DFT results

SiO2 (nitrided) on SiC (4H polytype, polar planes), Si atom (bonded to 1 H at 1.47 Å, 3 O at 1.71 to 1.75 Å and 1 N at 1.89 Å; bonded to the added H; 2.4 Å into the amorphous SiO2 from the interface at the Si face (0001) of 4H-SiC) at interstitial H (charge -1; 2.1 Å into the amorphous SiO2 from the interface at the Si face (0001) of 4H-SiC) in a stack by HSE06 ΔSCF (remark: atoms' shifts narrowly missed their lab check; one small model of the interface; the frozen core made Si's shifts 12% too large in test molecules; includes this model's interface dipole) => EB(Si 2p) − ⟨EB⟩(Si 2p inside defect-free 4H-SiC) 0.23 eV
4H-SiC (P63mc), Sc on Si's site next to Si on C's site, 4H polytype, charge +1, on the Si site with 4 C at 1.88 to 1.89 Å and the C site with 4 Si at 1.88 to 1.90 Å, atom: Si with 2 C at 2.02 to 2.46 Å, 3 Si at 2.10 to 2.22 Å and 1 Sc at 2.58 Å, part of the defect by r2SCAN ΔSCF (remark: such values missed their lab check; the frozen core may make Si's shifts 10 to 20% too large) => Si 2p binding energy minus its site-averaged value in the defect-free lattice -0.45 eV, initial-state contribution to the Si 2p core-level shift relative to the average over Si sites in the perfect crystal 0.10 eV, core-hole screening component of the Si 2p XPS chemical shift with respect to the mean over silicon sites in the defect-free crystal -0.55 eV
all-amorphous HfO2-on-SiO2 stack, Si atom (bonded to 1 H at 1.47 Å and 3 O at 1.60 to 1.64 Å; bonded to the added H; 1.3 Å into the amorphous SiO2 from the interface) at an O vacancy with added 2 H (charge 0; 0.6 Å into the amorphous HfO2 from the interface) in a stack by HSE06 ΔSCF (remark: atoms' shifts narrowly missed their lab check; one small model of the interface; includes a wider rearrangement of the stack; the frozen core made Si's shifts 12% too large in test molecules) => ΔEB(Si 2p) referenced to the average line position inside the a-SiO2 layer without the defect -0.21 eV
o-Hf0.5Zr0.5O2(100)/a-SiO2 heterostructure, Si atom (bonded to 3 O at 1.61 to 1.65 Å and 1 Si at 2.38 Å; 1.4 Å from the defect's centre; 5.1 Å into the amorphous SiO2 from the interface) at an O vacancy (charge 0; 5.7 Å into the amorphous SiO2 from the interface) in a stack by HSE06 ΔSCF (remark: atoms' shifts narrowly missed their lab check; one small model of the interface; the alloy is an ordered stand-in; the frozen core made Si's shifts 12% too large in test molecules) => ΔEB(Si 2p) referenced to the average line position inside the a-SiO2 layer without the defect -0.87 eV
SiO2/Si3N4 stack, Si atom (bonded to 4 N at 1.65 to 1.80 Å; 2.8 Å from the defect's centre; 3.4 Å into the amorphous Si3N4 from the interface) at interstitial O (charge -2; 3.2 Å into the amorphous Si3N4 from the interface) in a stack by PBEsol ΔSCF on HSE06 geometries (remark: atoms' shifts narrowly missed their lab check; one small model of the interface; not converged with the cell's size; the frozen core made Si's shifts 12% too large in test molecules) => EB(Si 2p, with defect) − EB(Si 2p, same atom without defect) -1.62 eV, Si 2p binding-energy shift excluding final-state screening, vs. the same atom with no defect -1.59 eV, contribution of final-state screening to the silicon 2p XPS shift compared with the same atom without the defect -0.03 eV
HfO2-on-silicon system with (001) substrate orientation, Si atom (bonded to 1 O at 1.60 Å, 1 F at 1.67 Å and 2 Si at 2.33 to 2.36 Å; bonded to the added F; 0.5 Å into the Si from the interface) at an O vacancy with added F (charge +1; 0.5 Å into the amorphous HfO2 from the interface) in a stack by r2SCAN ΔSCF on HSE06 geometries (remark: atoms' shifts narrowly missed their lab check; one small model of the interface; the frozen core made Si's shifts 12% too large in test molecules) => Si 2p CLS vs. the average BE inside defect-free Si 2.14 eV
SiO2-on-silicon system with (111) substrate orientation, Si atom (bonded to 4 O at 1.61 to 1.63 Å; 3.4 Å from the defect's centre; 1.7 Å into the amorphous SiO2 from the interface) at interstitial H (charge -1; 2.4 Å into the amorphous SiO2 from the interface) in a stack by r2SCAN ΔSCF on HSE06 geometries (remark: atoms' shifts narrowly missed their lab check; one small model of the interface; a bond of the stack has broken; the frozen core made Si's shifts 12% too large in test molecules; includes this model's interface dipole) => Si 2p CLS vs. the average BE inside defect-free Si 3.13 eV
polar-oriented GaN with SiO2 overlayers, Si atom (bonded to 3 O at 1.62 to 1.65 Å and 1 Ga at 2.48 Å; 1.7 Å from the defect's centre; 1.7 Å into the amorphous SiO2 from the interface at the Ga face (0001) of GaN) at an O vacancy (charge 0; 0.7 Å into the amorphous SiO2 from the interface at the Ga face (0001) of GaN) in a stack by PBEsol ΔSCF on HSE06 geometries (remark: atoms' shifts narrowly missed their lab check; one small model of the interface; the frozen core made Si's shifts 12% too large in test molecules) => ΔEB(Si 2p) referenced to the average line position inside the a-SiO2 layer without the defect -1.46 eV, initial-state term of the Si 2p XPS chemical shift, measured from the mean peak position within the amorphous SiO2 layer of the model without the defect -0.45 eV, final-state contribution to the Si 2p core-level shift relative to the mean line inside defect-free amorphous SiO2 -1.01 eV